Q: What does ωB97X-D3(BJ) give for gaseous PtO(OH)2⁺ (doublet, cation of: dihydroxooxoplatinum)?
A: The min. Pt-O distance (centre to ligand) is 1.694 angstrom, the center-to-ligand d_max(Pt–O) is 1.811 angstrom, the smallest angle between two Pt–O bonds at the same Pt atom is 119 degrees and the widest O–Pt–O angle is 121 degrees.

Task: estimate the ωB97X-D3(BJ) result for gaseous Pt(O2CH)2⁻ (doublet, rearranged, anion of: bis(formato)platinum).
Answer: minimum Pt-O distance 2.050 angstrom